Crystal & Space group & Case & Theory & Remark & Result \\
\hline
metal-ferroelectric-metal stack of (001)-oriented P4mm BaTiO3 and Pt(001) electrodes at zero bias & - & 17 cation planes thick, ending in BaO, fcc Pt strained to fit the film, abrupt single-domain model, with Ca in place of all the outermost cations at its top interface, polarized away from the top interface, reached by spontaneous reversal from the opposite polarity & LDA on r2SCAN+rVV10 geometries & not checked against measurements & shift of the top interface's electron barrier from the stoichiometric interface's (with the stoichiometric capacitor polarized the opposite way) -0.05 eV \\
4H-carborundum & - & Be substituting for Si, 4H polytype, charge -2, on the Si site with 4 C at 1.89 to 1.90 Å, atom: C with 3 Si at 1.83 to 1.84 Å and 1 Be at 1.90 Å, 1.9 Å from the defect & r2SCAN ΔSCF & such values missed their lab check & ΔE_B(C 1s) relative to the same site in the perfect lattice -1.76 eV; ΔE_B(C 1s) relative to the perfect-crystal C site average -1.73 eV; initial-state term of ΔE_B(C 1s) (defective minus perfect crystal, same site) -1.75 eV; final-state contribution to the C 1s core-level shift relative to the same site in the perfect crystal -0.01 eV \\
monoclinic hafnium dioxide & - & Al substituting for Hf complexed with Sc substituting for Hf, charge -1, spin 1/2, about C1 symmetry, nucleus: O with 1 Al at 1.87 Å, 1 Hf at 2.12 Å and 1 Sc at 2.76 Å, with the most spin & PBEsol on HSE06 geometries & this charge is never the stable one & isotropic hyperfine parameter a for ¹⁷O -33.4 MHz; anisotropic ¹⁷O hyperfine coupling constant b (A∥ = a + 2b) -81.5 MHz; quadrupolar coupling constant χ of oxygen-17 -8.49 MHz; atomic spin population (Voronoi partitioning) 0.536 electrons \\
cluster of 5 Zn atoms on a single layer of 1T-HfS2 & - & best structure from the search, no reaction with the substrate & r2SCAN+rVV10 & this method missed its lab check & −E_form per atom of the adsorbed cluster, relative to isolated adatoms (positive = stable) 0.60 eV; adatom detachment energy (one atom, final state an isolated adatom) 0.66 eV; E_f/atom, referenced to the bulk metal 0.90 eV; mean adsorption energy per atom relative to free atoms (positive = exothermic) 0.79 eV; energy to split into supported clusters of 3 and 2 atoms 0.96 eV \\
F interface diffusion at the Rh(111) ∥ α-Al2O3(0001) CSL interface (Al-terminated) & - & 3:1 lattice match, 30° rotation, strains of -2.2% and -2.2% in Al2O3 & RPBE & the same calculation in r2SCAN missed its lab check; an idealized interface; the cell's two interfaces act on each other across the thin layer & Q along [-101] (formation + migration) 2.03 eV; Q along [1-21] (formation + migration) 2.03 eV \\
a single Mg adatom at an A step (with a square microfacet) of Mg(0001) & - & - & transition-state theory on RPBE with r2SCAN+rVV10's prefactor & the same calculation in r2SCAN+rVV10 missed its lab check on barriers; the prefactor is assumed, and may be tenfold off; only a scale, as the barrier is under 3 kT & step-edge exchange rate per path for adatom descent at 25 °C 8.9e+11 s⁻¹; step-edge exchange rate per path for adatom descent at 100 °C 9.3e+11 s⁻¹; step-edge exchange rate per path for adatom descent at 250 °C 9.8e+11 s⁻¹; step-edge exchange rate per path for adatom descent at 400 °C 1e+12 s⁻¹ \\
cubic BAs & F-43m & Ag on B's site & r2SCAN with HSE06 band edges & - & ZPL energy for hole capture by the -1 charge state 0.95 eV; reorganization energy for hole capture by the q = -1 defect 0.09 eV; mean phonon energy of the q → q + 1 hole-capture transition with q = -1 70 meV; HR factor S, lower limit (h⁺ capture, charge state -1) 1.2; classical activation energy for non-radiative capture of a hole by the defect with charge -1 2.19 eV; free-to-bound emission linewidth at 300 K (hole capture in charge state -1) 0.19 eV \\
wurtzite-type GaN with gadolinium substituted on 33.3% of the cation sites & - & (0001) epitaxial film, biaxial strain of +2%, alloy modelled by one Ga32Gd16N48 SQS, spatially uniform P reversal passing through hexagonal BN-like layers & r2SCAN+rVV10 & not checked against measurements & barrier height for polarization switching 281.6 meV per formula unit; reaction energy of polarization switching, E_final − E_initial, without dopant rearrangement -0.2 meV per formula unit \\
reaction Ni(CH2CHCH2)(Cp)* → Ni(CH2CHCH2)* + (Cp)* on Ni-terminated δ-Ni2Si(100) (axes b < a < c) precovered with 13.4 Si per nm² & - & 1.05 nm² of surface per periodic cell & harmonic transition-state theory on r2SCAN+rVV10//rev-vdW-DF2 & the same calculation in rev-vdW-DF2 missed its lab check on clean surfaces' barriers; DFT didn't follow the whole path; may be too fast, as any rise to the separated fragments isn't counted & log10 of the reactive sticking probability at 300 °C 0.0 \\
ruthenium monoaluminide & Pm-3m & randomly placed Rh atoms on Ru sites, 12% of Ru sites, equivalent to 6.1 per 100 total lattice sites & PBEsol & - & N(E_F) 0.75 states/(eV atom) \\
free-standing (001) slab of antipolar orthorhombic (Pbca) HfO2 with 6 cation layers & - & 10.0 × 5.2 × 5.0 Å indexing cell, bare, 1 Hf replaced by Al and 1 H in interstitial sites per 52 Å² cell, dopants in the top cation layer & LDA on r2SCAN+rVV10 geometries & the same calculation in r2SCAN+rVV10 missed its lab check & Al segregation energy with respect to the middle of the slab (negative values favor segregation) -2.048 eV per Al \\
niobium monoarsenide & I41md & free-standing 0.69 nm thick (100) film, number of atomic layers N = 4 & RPBE on rescaled r2SCAN geometries & functionals differ widely on its moments & N(E_F) 0.877 states/(eV atom) \\
wurtzite gallium mononitride & P63mc & P substituting for N complexed with a Ga monovacancy, M_tot = 0 μ_B at q = -1, M_tot = 1 μ_B at q = -2 & HISS & the same atoms are lower as another defect; a lower electronic state was found; such values missed their lab check & Franck-Condon photoionization energy for electron release from charge -2 2.44 eV; vertical emission energy for radiative capture of a hole by the defect in charge state -2 1.61 eV \\
2H-tungsten(IV) selenide & P63/mmc & Se monovacancy complexed with a H interstitial defect, 2H phase, experimental lattice parameters, 0 charge state, Cs symmetry & r2SCAN & - & mean H–W distance (defect H to 2 W neighbours) 1.908 angstrom; total spin magnetic moment 1 μB \\
AlP (space group F-43m) doped with 7.6×10²⁰ cm⁻³ Be occupying 3.12% of the Al sublattice & - & periodically repeated neutral dopants, lattice constants fixed at the undoped r2SCAN values & r2SCAN & not checked against measurements & Δ(E_V − E_F) due to SOC for the undoped host with rigid bands at the same hole concentration p 0.019 eV \\
bilayer of WSiGeN4 (N-Ge-N-W-N-Si-N from the bottom) on WSiGeN4 (N-Si-N-W-N-Ge-N from the bottom) in AbBcBbA BcCaCcB stacking & - & stacking notation starts at the bottom, capitals mark anions & r2SCAN+rVV10 & not checked against measurements & d_int (distance between the layers' facing atomic planes) 2.853 angstrom; electrostatic potential difference (vacuum above minus vacuum below) 91.9 mV; wavenumber of the rigid-layer shear mode 15.9 cm⁻¹; LB mode frequency (rigid-layer approximation) 27.6 cm⁻¹; atom-averaged electrostatic potential of the upper layer minus that of the lower layer 90.2 mV; transferred electron density Δn (bottom layer → top layer) -1.62 ×10¹² cm⁻² \\
P21/c ZrO2 with 3.12% of the cations replaced by Ba and 3.12% by Mo & - & 0 GPa, Zr30BaMoO64 quasirandom supercell, single configuration & LDA & not checked against measurements & mean optical dielectric constant 5.49 \\
hydrogen-passivated silicon (110) surface outside the reaction site & - & reaction H2O(g) → OH* + H* (dissociative adsorption) at two top atoms that face each other across a trough (bare Si and bare Si), cell cross-section 1.25 nm² parallel to the surface & HSE06-D3(BJ)//r2SCAN+rVV10 & not checked against measurements & E_ads before reaction (negative = bound) -0.18 eV; energy of reaction, from isolated reactants to product -2.76 eV \\
gaseous BF2Cl & - & name: chlorodifluoroborane & binary-encounter-Bethe (BEB) theory on G0W0 levels//ωB97X-D3(BJ) & not checked against measurements & ⟨σ_ion v⟩ for Maxwellian electrons at kT_e = 2 eV 3.9e-17 m³/s; ⟨σ_ion v⟩ for Maxwellian electrons at kT_e = 3 eV 5.1e-16 m³/s; ⟨σ_ion v⟩ for Maxwellian electrons at kT_e = 5 eV 4.8e-15 m³/s; ⟨σ_ion v⟩ for Maxwellian electrons at kT_e = 10 eV 3.4e-14 m³/s \\
non-crystalline In-Zn oxide of metal composition In:Zn = 2:1 & - & In atom (neighbours O at 2.04, 2.05, 2.15, 2.31 and 2.34 Å; nearest metal In at 3.32 Å; 2.58 Å from the defect) at interstitial H (charge +1; as a hydroxyl; nearest metals In at 2.6 Å, In at 2.7 Å, In at 2.8 Å, In at 2.9 Å and In at 3.0 Å) & LAK on r2SCAN geometries & such values missed their lab check, which had only other elements; a learned potential made the glass; the sign means little, as η is near 1 & ¹¹⁵In quadrupolar coupling constant C_Q -396 MHz; quadrupolar asymmetry 0.98 \\
hydroxylated wurtzite ZnO(10-10) with 3.0 terminal OH, 3.0 bridging OH and 3.0 H2O per nm² & - & reaction O-H* + SiH2Cl2 → O-SiH2Cl* + HCl (first ligand exchange), cell cross-section 1.34 nm² parallel to the surface & rev-vdW-DF2//r2SCAN+rVV10 & not checked against measurements & E_ads before reaction (negative = bound) -0.80 eV; reaction energy ΔE, separated reactants → separated products -0.32 eV; reaction energy from separated reactants to separated products, best site found -0.37 eV; ΔE_rxn from the separated reactants to the adsorbed products, prior to desorption -0.55 eV; energy required to desorb the gaseous product 0.23 eV \\
elemental iron & Im-3m & under [110] uniaxial tensile stress & PBEsol & past the first instability in PBEsol & transverse strain along [001] at 15% tensile strain -4.9 %; transverse strain along [001] at 17.5% tensile strain -5.6 %; transverse strain along [001] at 20% tensile strain -6.3 %; transverse strain along [001] at 22.5% tensile strain -7.1 %; transverse strain along [001] at 25% tensile strain -7.6 %; transverse strain along [001] at 27.5% tensile strain -8.0 % \\
Be-doped layered hexagonal Zn0.67Mg0.33O (4.17% of cation sites, layers held flat) & - & 0 GPa, Zn30Mg16Be2O48 quasirandom supercell, single configuration & r2SCAN+rVV10 & - & ECN(Zn) 4.5; average bond distance of Zn to its bonded neighbors 2.028 angstrom; ECN(Mg) 4.7; average bond distance of Mg to its bonded neighbors 2.023 angstrom; ECN(Be) 3.0; average bond distance of Be to its bonded neighbors 1.655 angstrom \\
non-crystalline Ga-Zn oxide of metal composition Ga:Zn = 5:1 & - & O atom (bonded to 2 Ga and 1 Zn; 3.92 Å from the defect) at interstitial H (charge -1; as H on metal; nearest metals Ga at 1.7 Å, Ga at 1.9 Å, Ga at 2.7 Å, Ga at 3.3 Å and Ga at 3.4 Å) & r2SCAN & such values missed their lab check; a learned potential made the glass; usually not the lowest form at this charge & ¹⁷O quadrupolar coupling constant C_Q 5.74 MHz; quadrupolar asymmetry 0.23 \\
barium difluoride & Fm-3m & fluorite lattice, pulled along [110], free to deform laterally and in shear & r2SCAN & past the first instability in r2SCAN & tensile Cauchy stress σ at a strain of 17.5% 8.50 GPa; tensile Cauchy stress σ at a strain of 20% 8.93 GPa; tensile Cauchy stress σ at a strain of 22.5% 9.18 GPa; tensile Cauchy stress σ at a strain of 25% 9.27 GPa; tensile Cauchy stress σ at a strain of 27.5% 9.24 GPa; tensile Cauchy stress σ at a strain of 30% 9.09 GPa \\
wurtzite AlN with Be on 16.7% of the cation sites and Zr on 16.7% of the cation sites & - & stress-free, one quasi-random Al32Be8Zr8N48 cell, lowest unconstrained path found for polarization reversal in 48 formula units & HSE06 on r2SCAN+rVV10 geometries & - & calculated electronic band gap (at the transition state) 3.22 eV \\
non-crystalline Ga-Zn oxide of metal composition Ga:Zn = 1:2 & - & O atom (bonded to 2 Ga and 1 Zn; 3.31 Å from the defect) at an O vacancy (charge +2; the missing O was bonded to 1 Ga and 2 Zn; nearest metals Zn at 2.0 Å, Ga at 2.0 Å, Zn at 2.2 Å, Ga at 3.2 Å and Zn at 3.2 Å) & r2SCAN & not checked against measurements; a learned potential made the glass; includes a lasting rearrangement of the glass; without the cell's charged background, about 0.2 eV higher per unit of positive charge; with the core hole its sign may differ & initial-state chemical shift of the O 1s binding energy from its mean in the defect-free film 0.21 eV; initial-state oxygen 1s core-electron binding energy minus that of the same atom without the defect 0.14 eV \\
SiMe3Cl adsorbed on bare amorphous Al2O3 & - & coverage 0.90 per nm², reacted: split into SiC3H9 (on O) and Cl (on Al), 1 Si-Cl bond opened & RPBE-D3//r2SCAN+rVV10 & not checked against measurements; one small patch, and a learned potential made the glass; other products may be lower & adsorption energy of the reacted state relative to the gas-phase molecule (negative if exothermic) -2.16 eV \\
one Hf atom on free-standing monolayer h-BN with a Stone-Wales defect & - & at its deepest site & r2SCAN+rVV10 & the atom heals the defect & z coordinate relative to the sheet's mid-plane 2.11 angstrom; atoms-in-molecules (AIM) charge on Hf 0.41 e; site-projected moment of Hf (Hirshfeld scheme) 1.26 μB; net spin moment 2 μB; d_min(Hf–N) 2.54 angstrom; d_min(Hf–B) 2.56 angstrom \\
the aqueous cleavage of the Si-Si bond of SiH2-Si on an edge of a ten-atom cage cut from silicon and capped with H, as on a (100) face (a cluster model of silicon) by acid hydrolysis with H3O⁺ & - & 3 further explicit waters, etchant at 1 mol/L, direct path with no adduct & ωB97M-V/C-PCM//B3LYP-D4 & this method missed its lab check; probably too high, as the hydronium must stay beside the bond & Gibbs free energy of the reactant complex relative to the separated reactants at 25 °C 42.3 kJ mol⁻¹; ΔG‡ relative to separated reactants (Si-O forming, Si-Si breaking, 2 H transfers, 25 °C) 190.2 kJ mol⁻¹; product-complex free energy at 25 °C, referenced to the free reactants 11.1 kJ mol⁻¹ \\
Al–CH3CH(CH2)CH3 bond scission in Al(CH3CH(CH2)CH3)2* giving Al(CH3CH(CH2)CH3)* + CH3CH(CH2)CH3* on Al-terminated Ni2Al3(10-11) & - & - & RPBE//rev-vdW-DF2 & this method puts whole depositions too far uphill & reaction energy relative to isolated adsorbed species, without coadsorbate interactions -0.82 eV \\
Ge4SeS3 & P-1 & B on S's site, an ordered alloy, on the 2i site with 3 Ge neighbours at a mean 2.43 Å & r2SCAN+rVV10 & this charge state isn't settled & minimum B–S interatomic distance in charge state +3 1.79 angstrom; B dopant offset from the lattice site at q = +3 2.53 angstrom; minimum B–S interatomic distance in charge state +1 1.93 angstrom; B dopant offset from the lattice site at q = +1 1.15 angstrom; minimum B–Ge interatomic distance in charge state -1 2.09 angstrom; B dopant offset from the lattice site at q = -1 0.24 angstrom \\